{"formula": "adsorbed gold atom on freestanding single-layer WS₂ (2H phase) under a biaxial tensile strain of 4%", "xc": "rev-vdW-DF2", "remark": "not checked against measurements", "binding energy of the free neutral atom to the sheet (positive if bound) [eV]": 0.85}
{"formula": "substrate-free 1L 2H-MoSe₂ with one H adatom", "xc": "r²SCAN+rVV10", "remark": "the same atoms are lower as another defect; not checked against measurements", "binding energy of the free neutral atom to the sheet (positive if bound) [eV]": 0.61}